When RbMnPdF6 (I-4m2) is calculated with DFT-r2SCAN, the E_f is -2.42 eV atom⁻¹.
As measured, BaAl2O4 (P63) has a formation enthalpy of -557.88 kcal/mol (298 K). When BaAl2O4 (I-4) is calculated with DFT-r2SCAN, the E_f is -3.27 eV atom⁻¹.
When Ni2PdO3 (P-3m1) is calculated with r2SCAN+U, the E_f is -0.86 eV atom⁻¹.
When Fe2NiPd4Au (P4/mmm, No. 123) is calculated with DFT-r2SCAN, the E_f is -0.12 eV atom⁻¹.
When LaAlSi (P-6m2) is calculated with DFT-r2SCAN, the E_f is -0.73 eV atom⁻¹.
When NbBi2 (I4/mcm, No. 140) is calculated with DFT-r2SCAN, the E_f is 0.09 eV atom⁻¹.
When HfMoSb4 (Cm, No. 8) is calculated with DFT-r2SCAN, the E_f is -0.24 eV atom⁻¹.
When K4AuInSn3 (Cc) is calculated with DFT-PBE, the E_f is -0.33 eV atom⁻¹.
When RbAlAsH (P3m1, No. 156) is calculated with DFT-r2SCAN, the E_f is -0.58 eV atom⁻¹.
We ran r2SCAN+U on CsMnGaF6 (Imma, No. 74) and found that its E_f is -3.04 eV atom⁻¹.
We ran r2SCAN+rVV10 on K2CaHfSe4 (P2/m, No. 10) and found that its E_f is -1.76 eV atom⁻¹.
When Co2B (I4/mcm) is calculated with DFT-PBE, the E_f is -0.24 eV atom⁻¹.
We ran r2SCAN+rVV10 on RbBeVS4 (I-4, No. 82) and found that its E_f is -1.16 eV atom⁻¹.
We ran r2SCAN+rVV10 on potassium silanide (Pnma, No. 62) and found that its E_f is -0.20 eV atom⁻¹.
When beta-tin silicon (I41/amd, No. 141) is calculated with DFT-PBE, the E_f is 0.29 eV atom⁻¹.
We ran DFT-r2SCAN on TaNi3 (P4/mmm, No. 123) (NM calculation) and found that its E_f is -0.32 eV atom⁻¹.
When Rb2NiMnBr6 (P4/mbm) is calculated with r2SCAN+U+rVV10, the E_f is -1.36 eV atom⁻¹.
When magnesium bromate (R-3, No. 148) is calculated with DFT-r2SCAN, the E_f is -0.50 eV atom⁻¹.
We ran DFT-r2SCAN on K3FeO2 (P42/mnm, No. 136) and found that its E_f is -1.24 eV atom⁻¹.
We ran DFT-r2SCAN on VWN2 (P63/mmc) (no spin) and found that its E_f is -0.84 eV atom⁻¹.
When BaCuAs (P63/mmc, No. 194) is calculated with DFT-r2SCAN, the E_f is -0.91 eV atom⁻¹.
When aluminum vanadate (P-1, No. 2) is calculated with DFT-r2SCAN, the E_f is -2.87 eV atom⁻¹.
When CuMnS2 (Pna21, No. 33) is calculated with DFT-PBE, the E_f is -0.42 eV atom⁻¹.
We ran r2SCAN+rVV10 on TiP-type HfAs (P63/mmc, No. 194) and found that its E_f is -1.17 eV atom⁻¹.